When a free-standing 2D crystal of tantalum tungsten sulfide TaWS4 is calculated with PBEsol, the workfunction is 5.85 eV.
When a free-standing 2D crystal of tungsten rhenium sulfide WReS4 (under an in-plane biaxial strain of +0.5%) is calculated with LDA, the workfunction is 4.54 eV.
When a free-standing 2D crystal of Ge4S5Se3 is calculated with LDA (remark: doubtful), the workfunction is 5.78 eV.
We ran WC on a free-standing 2D crystal of SnSSe (at the lattice parameters of WSSe) (remark: doubtful) and found that its workfunction is 5.41 eV.